compound  case  functional  remark  result
bare Mo(110)  reaction Ta(NtBu)(NMe2)3 → Ta(NtBu)(NMe2)2* + NMe2* (Ta(NtBu)(NMe2)3 = (tert-butylimido)tris(dimethylamido)tantalum) at a full inhibitor layer of (dimethylamino)trimethylsilane (bound by SiMe3(NMe2) → SiC5H14N* + ½ H2; 2.0 per nm²), 1.54 nm² cell, gas at 10 Pa  transition-state theory on rev-vdW-DF2//r2SCAN+rVV10  not checked against measurements; from a constrained structure, not a true saddle; the inhibitors move aside, over an unknown barrier; the product can fall back, so it assumes a further step that takes 1 s; with estimated vibrations  log10 of the net rate per site in s⁻¹ at 150 °C, ignoring competing reactions -34.2; log10 of the net rate per site in s⁻¹ at 250 °C, ignoring competing reactions -31.3; log10 of the net rate per site in s⁻¹ at 350 °C, ignoring competing reactions -29.2
clean TiN(100)  reaction [C11H19O2]* + Ru(EtCp)2 → EtCp* + [C11H19O2]Ru(EtCp)* (Ru(EtCp)2 = bis(ethylcyclopentadienyl)ruthenium) at a full inhibitor layer of 2,2,6,6-tetramethyl-3,5-heptanedione (enol) (bound by Hthd → C11H19O2* + ½ H2; 1.7 per nm²), lateral cell area 1.78 nm², under 10 Pa of gas  transition-state theory on optB88-vdW//r2SCAN+rVV10  not checked against measurements; from a constrained structure, not a true saddle; its electronic state is in doubt; the final products' energy is unknown; with estimated vibrations  log10 of the net rate per site in s⁻¹ at 150 °C, ignoring competing reactions -64.5; log10 of the net rate per site in s⁻¹ at 250 °C, ignoring competing reactions -52.3; log10 of the net rate per site in s⁻¹ at 350 °C, ignoring competing reactions -44.1
amorphous SiO2 surface with an OH density of 4.1 nm⁻²  reaction [C6H5O]* + MoO2Cl2 → Cl* + [C6H5O]MoO2Cl at a full inhibitor layer of phenol (bound by phenol + OH* → C6H5O* + H2O; 4.1 per nm²), less one molecule per cell,, lateral cell area 1.45 nm², under 10 Pa of gas  transition-state theory on rev-vdW-DF2//r2SCAN+rVV10  not checked against measurements; one patch of a glass that a learned potential made; the slab has a lower form; with estimated vibrations  log10 of the net rate per site in s⁻¹ at 250 °C, ignoring competing reactions -14.8; log10 of the net rate per site in s⁻¹ at 400 °C, ignoring competing reactions -11.7; log10 of the net rate per site in s⁻¹ at 550 °C, ignoring competing reactions -9.7
clean Cu(111)  reaction [C4H10O3Si]H* + Ru(EtCp)2 → [C4H10O3Si]Ru(EtCp)* + EtCpH (Ru(EtCp)2 = bis(ethylcyclopentadienyl)ruthenium) at a full inhibitor layer of butyltrihydroxysilane (bound by Si(nBu)(OH)3 → SiC4H11O3* + ½ H2; 5.4 per nm²), less one molecule per cell,, lateral cell area 1.48 nm², under 10 Pa of gas  transition-state theory on rev-vdW-DF2//r2SCAN+rVV10  not checked against measurements; from a constrained structure, not a true saddle; the final products' energy is unknown; the reference layer relaxed to a lower form; with estimated vibrations  log10 of the net rate per site in s⁻¹ at 150 °C, ignoring competing reactions -50.4; log10 of the net rate per site in s⁻¹ at 250 °C, ignoring competing reactions -40.9; log10 of the net rate per site in s⁻¹ at 350 °C, ignoring competing reactions -34.4
amorphous HfO2 surface with an OH density of 6.7 nm⁻²  reaction Hf(NMe2)4 → HfC8H24N4(H)* (in which the surface's O-H bond parts, with what it took from the surface in brackets; Hf(NMe2)4 = tetrakis(dimethylamido)hafnium) at a full inhibitor layer of butyl(dimethylamino)dimethylsilane (bound by SiMe2(nBu)(NMe2) + H* → SiC6H15* + C2H7N; 2.5 per nm²), lateral cell area 1.19 nm², under 10 Pa of gas  transition-state theory on r2SCAN+rVV10  not checked against measurements; a product has no bond to the surface, and might desorb; one patch of a glass that a learned potential made; the product can fall back, so it assumes a further step that takes 1 s; with estimated vibrations  log10 of the net rate per site in s⁻¹ at 150 °C, ignoring competing reactions -22.1; log10 of the net rate per site in s⁻¹ at 250 °C, ignoring competing reactions -21.9; log10 of the net rate per site in s⁻¹ at 350 °C, ignoring competing reactions -21.7
clean Ru(0001)  reaction Ru(tmm)(CO)3 → C7H5O3Ru* + H* (by C-H scission; Ru(tmm)(CO)3 = tricarbonyl(trimethylenemethane)ruthenium) at a full inhibitor layer of acetone (bound by acetone → C3H5O* + ½ H2; 4.4 per nm²), lateral cell area 1.57 nm², under 10 Pa of gas  transition-state theory on optB88-vdW//r2SCAN+rVV10  not checked against measurements; an unconfirmed saddle; assumes that the H is carried off; no path to this product was searched; the inhibitors move aside, over an unknown barrier; with estimated vibrations  log10 of the net rate per site in s⁻¹ at 150 °C, ignoring competing reactions -8.3; log10 of the net rate per site in s⁻¹ at 250 °C, ignoring competing reactions -6.9; log10 of the net rate per site in s⁻¹ at 350 °C, ignoring competing reactions -6.0
amorphous MoO3 slab with a surface OH density of 4.1 per nm², modeling the native oxide on molybdenum  reaction [C5H4N]H* + Ru(EtCp)2 → [C5H4N]Ru(EtCp)* + EtCpH (Ru(EtCp)2 = bis(ethylcyclopentadienyl)ruthenium) at a full inhibitor layer of pyridine (bound by pyridine → C5H4N* + H*; 2.0 per nm²), less one molecule per cell,, lateral cell area 1.46 nm², under 10 Pa of gas  transition-state theory on r2SCAN+rVV10  not checked against measurements; a structure isn't fully relaxed; from a constrained structure, not a true saddle; one patch of a glass that a learned potential made; the separated products may be too high; with estimated vibrations  log10 of the net rate per site in s⁻¹ at 150 °C, ignoring competing reactions -27.3; log10 of the net rate per site in s⁻¹ at 250 °C, ignoring competing reactions -22.3; log10 of the net rate per site in s⁻¹ at 350 °C, ignoring competing reactions -18.9
bare W(110)  reaction MoOCl4 → MoOCl3* + Cl* at a full inhibitor layer of butanethiol (bound by BuSH → C4H9S* + ½ H2; 6.1 per nm²), less one molecule per cell,, 1.48 nm² cell, gas at 10 Pa  transition-state theory on optB88-vdW//r2SCAN+rVV10  not checked against measurements; from a constrained structure, not a true saddle; other bonds change too; the inhibitors move aside, over an unknown barrier; the product can fall back, so it assumes a further step that takes 1 s; the reference layer relaxed to a lower form; with estimated vibrations  log10 of the net rate per site in s⁻¹ at 250 °C, ignoring competing reactions 2.5; log10 of the net rate per site in s⁻¹ at 400 °C, ignoring competing reactions 2.0; log10 of the net rate per site in s⁻¹ at 550 °C, ignoring competing reactions 1.6